DFT results

gaseous SiCl2(NiPr2), name: dichloro(diisopropylamido)silicon by ωB97M-V without VV10//ωB97X-D3(BJ) → magnitude of the dipole moment 3.29 D
gaseous Y(C5HMe4)3 (C5HMe4 has SMILES Cc1c(C)c(C)[cH-]c1C), from the crystal with space group R-3, 2 formula units per primitive cell by rev-vdW-DF2 → net dipole moment 0.03 D, harmonic frequency of the softest vibrational mode 40 cm-1, ⟨Y–C⟩ 2.718 Å
gaseous Hf(OiPr), name: isopropoxohafnium by ωB97M-V without VV10//ωB97X-D3(BJ) → magnitude of the dipole moment 1.26 D
isolated neutral H–Mo atom pair, lowest state found, positive when the dipole vector (− to +) points toward Mo by scalar-relativistic r2SCAN → dipole moment μ at an interatomic distance of 0.05 Å 0.20 D, dipole moment μ at an interatomic distance of 0.07 Å 0.11 D, dipole moment μ at an interatomic distance of 0.1 Å 0.06 D, dipole moment μ at an interatomic distance of 0.125 Å 0.09 D, dipole moment μ at an interatomic distance of 0.15 Å 0.13 D, dipole moment μ at an interatomic distance of 0.2 Å 0.19 D
isolated neutral B–Cl atom pair, lowest state found, positive when the dipole vector (− to +) points toward Cl by scalar-relativistic r2SCAN → dipole moment μ at an interatomic distance of 0.7 Å 0.40 D, dipole moment μ at an interatomic distance of 0.8 Å 4.75 D, dipole moment μ at an interatomic distance of 0.9 Å 4.90 D, dipole moment μ at an interatomic distance of 1 Å 4.84 D, dipole moment μ at an interatomic distance of 1.1 Å 4.71 D, dipole moment μ at an interatomic distance of 1.2 Å 4.48 D
isolated neutral Cd–Tl atom pair, lowest state found, positive when the dipole vector (− to +) points toward Tl by scalar-relativistic r2SCAN → dipole moment μ at an interatomic distance of 2.6 Å -0.05 D, dipole moment μ at an interatomic distance of 2.8 Å -0.05 D
gaseous Zr(SiCl3)Cl3 by ωB97X-D3(BJ) → permanent electric dipole moment (μ) 1.26 D
gaseous Ru(tmm)(CO)3, tmm: trimethylenemethane by PBE0-D3(BJ) → μ_D 1.61 D, E(HOMO) -7.58 eV, calculated HOMO–LUMO separation 6.75 eV, zero-point energy 299.6 kJ mol⁻¹, S°(298 K) 428 J/(mol K)
gaseous [Ga(SH)3]2 by PBE0-D3(BJ) → magnitude of the dipole moment 1.86 D, orbital energy of the HOMO -7.45 eV, calculated ε_LUMO − ε_HOMO 6.14 eV, ZPE 153.4 kJ mol⁻¹, S°(298 K) 555 J/(mol K), harmonic wavenumber of the most intense infrared absorption 427 cm-1
gaseous CrH2, name: chromium dihydride by ωB97M-V without VV10//ωB97X-D3(BJ) → magnitude of the dipole moment 3.66 D
gaseous SbMe3, name: trimethylantimony by ωB97M-V without VV10//ωB97X-D3(BJ) → magnitude of the dipole moment 0.58 D
gaseous Sn(C6H10NS2)2(C4H9)2 (C6H10NS2 has SMILES S=C([S-])N1CCCCC1, C4H9 has SMILES [CH2-]CCC), from the crystal with space group C2/c, 2 formula units per primitive cell by rev-vdW-DF2 → net dipole moment 2.67 D, ⟨Sn–S⟩ 2.582 Å, ⟨Sn–C⟩ 2.188 Å